Computed values

* heazlewoodite-type nickel subselenide: BLYP (remark: doubtful: it includes the strain energy of another functional's geometry) ΔEf -0.15 eV per atom; vs experiment: formation enthalpy = -179.5 kJ/mol, or -0.3721 eV/atom (298.15 K, direct reaction calorimetry)
* Li5InO4 (space group C2/m): RPA@r2SCAN ΔEf -1.92 eV per atom
* B2Al2NAs3 (space group C2): SCAN (remark: doubtful: it includes the strain energy of another functional's geometry) ΔEf -0.29 eV per atom
* ordered Hf0.5Zr0.5Co2 (space group F-43m): WC ΔEf -0.40 eV per atom
* TiNiPt5 (space group P4/mmm): DFT-PBEsol ΔEf -0.30 eV per atom
* Rh2ZnSi2 (space group P4/mbm): DFT (LDA) ΔEf -0.49 eV per atom
* SrAu2 (space group Fd-3m): DFT-HSE06 (remark: doubtful: it includes the strain energy of another functional's geometry) ΔEf -0.53 eV per atom
* Cd3HgS2Te2 (space group P3m1): optB88-vdW (remark: doubtful: it includes the strain energy of another functional's geometry) ΔEf -0.42 eV per atom
* BaSr2Zn (space group I4/mmm): r2SCAN+SOC ΔEf -0.09 eV per atom
* Ga2BNSb2 (space group Imm2): DFT-HSE06 ΔEf 0.18 eV per atom
* Cd3Zn4S7 (space group R3m): DFT (LDA) ΔEf -0.79 eV per atom
* trizirconium tetranitride (space group R-3m): DFT-PBEsol ΔEf -1.64 eV per atom